DFT (r2SCAN) run on ScYO3 [R-3], (10-11) face, 13.6 Å film finished: E_vac − E_VBM = 4.85 eV
hybrid DFT (HSE06) run on TiHf2SiC4 [P3m1], (11-20) face, 5.1 Å film finished: E_vac − E_VBM = 3.21 eV
DFT-LDA run on GeTe, substitutional Se impurity at the Te site in a sheet, 6.25% Se finished: E_vac − E_VBM = 5.46 eV
mTASK run on InScS2, slab cut parallel to the (11-20) plane, about 7 Å thick (on the ordered crystal's own axes) finished: E_vac − E_VBM = 4.99 eV
HISS run on In4AlPSb4 [Imm2], (100) surface, 8.9 Å film (remark: doubtful: this k-mesh is coarse for a metal) finished: E_vac − E_VBM = 5.31 eV
rev-vdW-DF2 run on HfSn2PtSe8 [Cm], sheet, 2 layers finished: E_vac − E_VBM = 5.89 eV
TASK run on W2S3Te [P2/m], two-dimensional (2D) nanosheet, 3 layers (remark: doubtful) finished: E_vac − E_VBM = 4.27 eV
hybrid DFT (HSE06) run on RuVO3 [P-1], (010) face, 8.5 Å film (remark: doubtful: the run may have ended in a false, metastable or unconverged electronic or spin state) finished: E_vac − E_VBM = 5.05 eV
DFT-LDA run on Rb2NiCl5 [I4mm], (100) surface, 14.1 Å film finished: E_vac − E_VBM = 6.29 eV
HISS run on Bi2NiF8, two-dimensional (2D) nanosheet finished: E_vac − E_VBM = 10.06 eV
DFT (PBEsol) run on Cd2PbSTe2 [P3m1], (11-20) face, 9.3 Å film finished: E_vac − E_VBM = 5.10 eV
DFT (r2SCAN) run on TaO2 [P21/c], (010) surface, 9.6 Å film finished: E_vac − E_VBM = 4.67 eV
hybrid DFT (HSE06) run on LaIn3Bi2 [C2/c], (001) surface, 4.6 Å film finished: E_vac − E_VBM = 4.25 eV
HSE06+D3 run on Al2S2Se [C2/m], sheet, 1 layer (remark: doubtful) finished: E_vac − E_VBM = 6.40 eV
hybrid DFT (HSE06) run on rutile MgF2 [P42/mnm], (110) surface, 9.8 Å film finished: E_vac − E_VBM = 10.38 eV
rVV10 run on Sn2ZrS2Se4 [Cm], two-dimensional (2D) nanosheet, 1 layer (remark: doubtful) finished: E_vac − E_VBM = 6.10 eV
HISS+SOC run on TiCs2ClBr5 [I4mm], (100) face, 11.2 Å film finished: E_vac − E_VBM = 7.48 eV
hybrid DFT (HSE06) run on La2SrS2F4 [I4/mmm], (100) face, 6.0 Å film finished: E_vac − E_VBM = 5.00 eV
r²SCAN+D3(BJ)-ATM run on BaTiO3 [C2/m], (001) surface, 18.1 Å film finished: E_vac − E_VBM = 6.35 eV
DFT (r2SCAN) run on GeSc2Te4 [I-4m2], (100) face, 14.6 Å film finished: E_vac − E_VBM = 4.91 eV
hybrid DFT (HSE06) run on CdCaPH [P63mc], (11-20) face, 4.2 Å film finished: E_vac − E_VBM = 5.10 eV
r²SCAN+D3(BJ)+SOC run on MgI2 [P3m1], two-dimensional (2D) nanosheet, 1 layer finished: E_vac − E_VBM = 6.38 eV
r²SCAN+D3(BJ) run on PtSn2S6 [C2/m], two-dimensional (2D) nanosheet, 2 layers finished: E_vac − E_VBM = 6.61 eV
TASK run on Al2InAs2Sb [I-4m2], (100) face, 10.6 Å film finished: E_vac − E_VBM = 5.15 eV
HSEsol run on SnHgS [P21/m], (010) face, 6.0 Å film (remark: doubtful) finished: E_vac − E_VBM = 5.17 eV
HSE06+D3 run on PbMgBr4 [P2/m], two-dimensional (2D) nanosheet, 1 layer finished: E_vac − E_VBM = 7.24 eV
HSE12s run on orthorhombic inverse perovskite Sr3SiO, (001) face, 7.0 Å film finished: E_vac − E_VBM = 1.97 eV
SOGGA run on Ac2MgO4 [I4/mmm], (100) face, 7.9 Å film finished: E_vac − E_VBM = 4.08 eV
DFT (r2SCAN) run on CoOsBaO6 [P312], (11-20) face, 10.2 Å film finished: E_vac − E_VBM = 5.85 eV
PBEsol+SOC run on Th2S2SeH2, sheet finished: E_vac − E_VBM = 7.05 eV
optB88-vdW run on KScSe2 [R3m], (11-20) surface, 13.8 Å film finished: E_vac − E_VBM = 4.48 eV
hybrid DFT (HSE06) run on AgAuAl2O4 [P-6m2], (11-20) surface, 4.3 Å film finished: E_vac − E_VBM = 5.04 eV